First-principles data

Within r2SCAN+rVV10, a gain peak (mostly the antisymmetric deformation of CH3 bonded to N; the lower in wavenumber of 2 such) in the infrared difference spectrum (after less before, reacting groups only, field normal to the surface, 20 cm-1 line width) of the step N-H* + SiMe3(NMe2) → N-SiMe2(NMe2)* + CH4 on β-Si₃N₄(0001) with 6.0 NH₂/nm² and 6.0 NH/nm² (supercell cross-section 1.5 nm²) (remark: such values missed their lab check in r2SCAN+rVV10; the product may have lower forms) is found to have a harmonic wavenumber of 1461 cm-1. A Ga atom (bonded to 4 O at 1.83 to 1.87 Å) (the lower in coupling of 2 such) in amorphous InGaZnO4 of low density (4.75 g/cm³) (defect-free, quenched sample 6) was studied in LAK on r2SCAN geometries (remark: such values missed their lab check; a learned potential made the glass), where its quadrupole coupling C_Q of ⁷¹Ga equals 9.6 MHz. Within r2SCAN+rVV10, a free-standing (101) film of 5 cation layers cut from monoclinic (P21/c) HfO2 (bare) (remark: not checked against measurements) is found to have a surface stress along the cell's 5.18 Å edge (positive if tensile) of 1.90 N/m, a surface stress perpendicular to the cell's 5.18 Å edge (positive if tensile) of 0.96 N/m and a magnitude of the shear surface stress along the cell's 5.18 Å edge of 0.78 N/m. Within optB88-vdW//r2SCAN+rVV10, the reaction [C6H15O3Si]* + Hf(NMe2)4 → NMe2* + [C6H15O3Si]Hf(NMe2)3* (Hf(NMe2)4 = tetrakis(dimethylamido)hafnium) at a full inhibitor layer of trimethoxy(propyl)silane (bound by Si(nPr)(OMe)3 → SiC6H15O3* + ½ H2; 1.8 per nm²) on pristine Pt(111) (simulation cell cross-section 1.67 nm²) (remark: not checked against measurements; an unconfirmed saddle) is found to have a transition-state energy (relative to the separated reactants) of 0.15 eV and an activation barrier (from the adsorbed state) of 1.16 eV. Within DFT (PBEsol), wz-AlN:Sr,Sn with 8.33% Sr and 8.33% Sn as percentages of all cation sites (zero stress, one Al₄₀Sr₄Sn₄N₄₈ special quasirandom structure (SQS), single-domain) (remark: not checked against measurements) is found to have a piezoelectric constant e33 of 1.39 C/m², a piezoelectric constant e31 of -0.57 C/m², a piezoelectric constant e15 of -0.43 C/m² and a piezoelectric constant e31,f of a clamped film of -1.07 C/m². One impact of a neutral 5 eV Cl atom on pristine Mo(110) (normally incident on a substrate at 0 K, aimed 0.1 Å off the outermost molybdenum atom, along a line 0.10 Å from top-layer molybdenum and 1.47 Å from molybdenum 2.1 Å beneath the top, depths from the outermost substrate atom, negative on the vacuum side) was studied in r2SCAN molecular dynamics (remark: one trajectory, not a mean), where its kinetic energy of the slab (at 69.9 fs) equals 1.91 eV, its kinetic energy of the slab (at 89.8 fs) equals 1.79 eV and its kinetic energy of the slab (at 133.4 fs) equals 1.81 eV. Within ωB97M-V/SMD//B3LYP-D4, the aqueous cleavage of the Si-Br bond of SiH2(SiH3)-Br (a cluster model of silicon after a halogen's etch) by water (3 further explicit waters, in pure water, associative path) (remark: this method missed its lab check; rough, as its top isn't a saddle) is found to have a Gibbs energy barrier at 25 °C (largest rise from the reactants or any minimum reached first) of 24.5 kJ/mol and a log10 of the Eyring rate per bond in s⁻¹ (25 °C, in pure water) of 8.5. Within hybrid DFT (HSE06), a substitutional Ga impurity at the Si site complexed with a substitutional C impurity at the O site in alpha-quartz silica [P3₂21] (q = -1, S = 1, approximate C1 symmetry) is found to have a net spin on all the C atoms of 1.70 electrons, a net spin on all the Ga atoms of 0.03 electrons, a net spin on all the O atoms of 0.19 electrons and a net spin on all the Si atoms of 0.08 electrons.